{"formula": "In-Ga-Zn oxide (amorphous, 5:1:6 metal atomic ratio)", "case": "O atom (bonded to 3 In; 2.62 Å from the defect) at interstitial H (charge -1; as H on metal; nearest metals In at 1.8 Å, In at 1.9 Å, In at 2.8 Å, Ga at 3.1 Å and In at 3.5 Å)", "xc": "LAK on r²SCAN geometries", "remark": "such values missed their lab check; a learned potential made the glass; usually not the lowest form at this charge; includes a lasting rearrangement of the glass", "oxygen-17 quadrupolar coupling C_Q [MHz]": 3.66}
{"formula": "a-Ga-Zn-O (cation ratio Ga:Zn = 1:5)", "case": "O atom (bonded to 4 Zn; 3.16 Å from the defect) at interstitial H (charge -1; as H on metal; nearest metals Zn at 1.6 Å, Zn at 1.7 Å, Zn at 2.4 Å, Zn at 2.4 Å and Zn at 3.0 Å)", "xc": "LAK on r²SCAN geometries", "remark": "such values missed their lab check; a learned potential made the glass; usually not the lowest form at this charge", "oxygen-17 quadrupolar coupling C_Q [MHz]": 2.44}
{"formula": "In-Ga-Zn oxide (amorphous, 2:1:3 metal atomic ratio)", "case": "O atom (bonded to 1 In and 2 Ga; 3.27 Å from the defect) at interstitial H (charge -1; as a hydroxyl; nearest metals Zn at 2.4 Å, Ga at 2.4 Å, Zn at 2.4 Å, Zn at 2.7 Å and Ga at 3.1 Å)", "xc": "HSE06 on r²SCAN geometries", "remark": "such values missed their lab check; a learned potential made the glass; it may ionize in a larger cell; metals trap two of the electrons, and in HSE06 such forms are almost never as stable as charge +1", "oxygen-17 quadrupolar coupling C_Q [MHz]": 4.89}
{"formula": "a-In-Ga-O (cation ratio In:Ga = 1:1)", "case": "O atom (bonded to 2 In and 1 Ga; 3.06 Å from the defect) at an O vacancy holding one H (charge -1; as H on metal; the missing O was bonded to 4 In; nearest metals In at 2.0 Å, In at 2.1 Å, In at 2.3 Å, In at 2.4 Å and In at 3.8 Å)", "xc": "LAK on r²SCAN geometries", "remark": "such values missed their lab check; a learned potential made the glass; it may ionize in a larger cell; metals trap two of the electrons, and in HSE06 such forms are almost never as stable as charge +1", "oxygen-17 quadrupolar coupling C_Q [MHz]": 4.53}
{"formula": "a-In-Ga-O (cation ratio In:Ga = 3:1)", "case": "O atom (bonded to 4 In; 3.77 Å from the defect) at interstitial H (charge -1; as a hydroxyl; nearest metals In at 2.5 Å, In at 2.6 Å, In at 2.8 Å, In at 3.0 Å and In at 3.3 Å)", "xc": "HSE06 on r²SCAN geometries", "remark": "such values missed their lab check; a learned potential made the glass; it may ionize in a larger cell; metals trap two of the electrons, and in HSE06 such forms are almost never as stable as charge +1", "oxygen-17 quadrupolar coupling C_Q [MHz]": -2.50}
{"formula": "amorphous In-Ga oxide (In:Ga = 1:2)", "case": "O atom (bonded to 1 In and 2 Ga; 3.18 Å from the defect) at an O vacancy (charge 0; the missing O was bonded to 2 In and 1 Ga; nearest metals Ga at 1.4 Å, In at 2.1 Å, In at 2.5 Å, Ga at 2.9 Å and Ga at 3.3 Å)", "xc": "LAK on r²SCAN geometries", "remark": "such values missed their lab check; a learned potential made the glass; the sign means little, as η is near 1", "oxygen-17 quadrupolar coupling C_Q [MHz]": -4.31}
{"formula": "amorphous In-Zn oxide (In:Zn = 1:3)", "case": "O atom (bonded to 2 In and 2 Zn at 1.92 to 2.23 Å), defect-free, quenched sample 7", "xc": "r²SCAN with semicore states", "remark": "such values missed their lab check; a learned potential made the glass", "oxygen-17 quadrupolar coupling C_Q [MHz]": -1.68}
{"formula": "In-Ga-Zn oxide (amorphous, 3:2:1 metal atomic ratio)", "case": "O atom (bonded to 2 In and 1 Ga; to 2 In and 2 Ga without the defect; 3.73 Å from the defect) at interstitial H (charge -1; as a hydroxyl; nearest metals Ga at 2.3 Å, Ga at 2.5 Å, In at 2.6 Å, In at 3.1 Å and In at 3.2 Å)", "xc": "DFT (r2SCAN)", "remark": "such values missed their lab check; a learned potential made the glass; metals trap two of the electrons, and in HSE06 such forms are almost never as stable as charge +1; includes a lasting rearrangement of the glass", "oxygen-17 quadrupolar coupling C_Q [MHz]": 1.95, "EFG tensor asymmetry": 0.80}
{"formula": "amorphous In-Ga-Zn oxide (In:Ga:Zn = 4:1:1)", "case": "O atom (bonded to 2 In, 1 Ga and 1 Zn; 3.14 Å from the defect) at interstitial H (charge -1; as a hydroxyl; nearest metals Zn at 2.3 Å, In at 2.6 Å, In at 2.6 Å, Zn at 2.9 Å and In at 3.0 Å)", "xc": "HSE06 on r²SCAN geometries", "remark": "such values missed their lab check; a learned potential made the glass; it may ionize in a larger cell; metals trap two of the electrons, and in HSE06 such forms are almost never as stable as charge +1", "oxygen-17 quadrupolar coupling C_Q [MHz]": -1.64}
{"formula": "a-In-Zn-O (cation ratio In:Zn = 2:1)", "case": "O atom (bonded to 4 In at 2.10 to 2.35 Å), defect-free, quenched sample 6", "xc": "LAK on r²SCAN geometries", "remark": "such values missed their lab check; a learned potential made the glass", "oxygen-17 quadrupolar coupling C_Q [MHz]": 2.89}
{"formula": "a-Ga-Zn-O (cation ratio Ga:Zn = 2:1)", "case": "O atom (bonded to 1 Ga and 2 Zn; 2.96 Å from the defect) at interstitial H (charge -1; as a hydroxyl; nearest metals Ga at 2.5 Å, Zn at 2.6 Å, Ga at 2.7 Å, Zn at 2.7 Å and Zn at 2.9 Å)", "xc": "DFT (r2SCAN)", "remark": "such values missed their lab check; a learned potential made the glass; metals trap two of the electrons; includes a lasting rearrangement of the glass", "oxygen-17 quadrupolar coupling C_Q [MHz]": 4.86, "EFG tensor asymmetry": 0.59}
{"formula": "a-Ga-Zn-O (cation ratio Ga:Zn = 1:1)", "case": "O atom (bonded to 1 Ga and 3 Zn; 2.84 Å from the defect) at interstitial H (charge -1; as H on metal; nearest metals Ga at 1.6 Å, Zn at 2.1 Å, Ga at 2.9 Å, Zn at 3.0 Å and Zn at 3.3 Å)", "xc": "DFT (r2SCAN)", "remark": "such values missed their lab check; a learned potential made the glass; usually not the lowest form at this charge", "oxygen-17 quadrupolar coupling C_Q [MHz]": 2.41, "EFG tensor asymmetry": 0.72}
{"formula": "amorphous Ga2O3", "case": "O atom (bonded to 3 Ga; 3.55 Å from the defect) at interstitial H (charge -1; as a hydroxyl; nearest metals Ga at 2.4 Å, Ga at 2.4 Å, Ga at 2.6 Å, Ga at 2.6 Å and Ga at 2.6 Å)", "xc": "DFT (r2SCAN)", "remark": "such values missed their lab check; a learned potential made the glass; metals trap two of the electrons; includes a lasting rearrangement of the glass", "oxygen-17 quadrupolar coupling C_Q [MHz]": 4.92, "EFG tensor asymmetry": 0.33}
{"formula": "amorphous In-Zn oxide (In:Zn = 5:1)", "case": "O atom (neighbours In at 2.11 Å (which has 5 O), In at 2.16 Å (5 O), In at 2.18 Å (6 O), In at 2.49 Å (6 O); 3.35 Å from the defect) at an O vacancy with one H 2.8 Å away (charge -1; as H on metal; the missing O was bonded to 2 In and 1 Zn; the metals nearest to the vacant site are In at 1.8 Å, Zn at 1.9 Å, In at 2.5 Å, Zn at 2.7 Å and In at 3.6 Å)", "xc": "LAK on r²SCAN geometries", "remark": "such values missed their lab check; a learned potential made the glass; it may ionize in a larger cell; metals trap two of the electrons, and in HSE06 such forms are almost never as stable as charge +1", "oxygen-17 quadrupolar coupling C_Q [MHz]": -1.87, "EFG tensor asymmetry": 0.64}
{"formula": "amorphous In-Ga-Zn oxide (In:Ga:Zn = 3:1:1)", "case": "O atom (bonded to 2 In, 1 Ga and 1 Zn; 3.94 Å from the defect) at an O vacancy with one H 2.2 Å away (charge -1; as H on metal; the missing O was bonded to 4 In; the metals nearest to the vacant site are In at 1.8 Å, In at 2.0 Å, In at 2.4 Å, In at 2.6 Å and In at 3.7 Å)", "xc": "DFT (r2SCAN)", "remark": "such values missed their lab check; a learned potential made the glass; it may ionize in a larger cell; metals trap two of the electrons, and in HSE06 such forms are almost never as stable as charge +1", "oxygen-17 quadrupolar coupling C_Q [MHz]": -2.60, "EFG tensor asymmetry": 0.32}
{"formula": "In-Ga-Zn oxide (amorphous, 2:3:1 metal atomic ratio)", "case": "O atom (bonded to 1 In, 1 Ga and 1 Zn; 3.67 Å from the defect) at interstitial H (charge +1; as a hydroxyl; nearest metals Ga at 2.5 Å, In at 2.6 Å, In at 2.8 Å, In at 2.8 Å and In at 3.1 Å)", "xc": "LAK on r²SCAN geometries", "remark": "such values missed their lab check; a learned potential made the glass", "oxygen-17 quadrupolar coupling C_Q [MHz]": 3.77}